Q: What does HSE06 hybrid DFT give for LaCuMgSe3 (space group No. 11)?
A: The calculated bandgap energy is 1.53 eV.

Q: What does HSE06 hybrid DFT give for RbBa2CrCl8 (space group No. 2)?
A: The calculated bandgap energy is 3.46 eV.

Task: estimate the HSE06 hybrid DFT result for SRO (space group No. 65).
Answer: calculated bandgap energy 0.00 eV
Experimentally, SrRuO3 (Pnma) has a band gap of 0 eV (a metal, no gap).

Task: estimate the r2SCAN meta-GGA result for Zr2Nb2Pt (space group No. 139).
Answer: calculated bandgap energy 0.00 eV

Task: estimate the HSE06 hybrid DFT result for TlCuAsO4 (space group No. 15).
Answer: calculated bandgap energy 3.38 eV

Q: What does HSE06 hybrid DFT give for CsLiMnCl6 (space group No. 149)?
A: The calculated bandgap energy is 2.29 eV.

Q: What does HSE06 hybrid DFT give for BiSnSe3 (space group No. 11)?
A: The calculated bandgap energy is 0.00 eV.

Q: What does r²SCAN+rVV10 give for RbCu2TaSe4 (space group No. 40)?
A: The calculated bandgap energy is 1.91 eV.

Q: What does r2SCAN meta-GGA give for Na2MgZrS4 (space group No. 10)?
A: The calculated bandgap energy is 1.44 eV.

Q: What does HSE06 hybrid DFT give for Tl3NdY2Se6 (space group C2/m) (remark: 4f levels left out)?
A: The calculated bandgap energy is 1.73 eV.

Q: What does r²SCAN+rVV10 give for KYGa2I6 (space group No. 146)?
A: The calculated bandgap energy is 2.30 eV.

Task: estimate the HSE06 hybrid DFT result for Y2MgZrO6 (space group No. 14).
Answer: calculated bandgap energy 6.12 eV

Task: estimate the HSE06 hybrid DFT result for La2Ag2SnSi (space group No. 156).
Answer: calculated bandgap energy 0.00 eV

Q: What does HSE06 hybrid DFT give for Sr2CdBr6 (space group No. 147)?
A: The calculated bandgap energy is 3.90 eV.

Q: What does HSE06 hybrid DFT give for C22H18CuN10O14S4 (space group P-1)?
A: The calculated bandgap energy is 2.58 eV.

Task: estimate the r2SCAN meta-GGA result for Sc5Cu2 (space group No. 15).
Answer: calculated bandgap energy 0.00 eV

Task: estimate the HSE06 hybrid DFT result for AuSc7S5 (space group No. 63).
Answer: calculated bandgap energy 0.00 eV

Q: What does r²SCAN+rVV10 give for C7H8KNO3 (space group No. 14)?
A: The calculated bandgap energy is 3.42 eV.

Q: What does HSE06 hybrid DFT give for RbHoMgBr6 (space group No. 163) (remark: 4f levels left out)?
A: The calculated bandgap energy is 5.69 eV.

Q: What does HSE06 hybrid DFT give for Nb2FeNiSn2 (space group No. 122)?
A: The calculated bandgap energy is 0.66 eV.

Task: estimate the HSE06 hybrid DFT result for Rb2Mg3O4 (space group No. 15).
Answer: calculated bandgap energy 4.60 eV

Task: estimate the r²SCAN+rVV10 result for NaCaBiBr6 (space group P-31c).
Answer: calculated bandgap energy 4.02 eV

Task: estimate the r2SCAN meta-GGA result for Y2Rh5InB2 (space group P4/mbm).
Answer: calculated bandgap energy 0.00 eV

Q: What does HSE06 hybrid DFT give for Ba2SrO3 (space group Fddd)?
A: The calculated bandgap energy is 3.67 eV.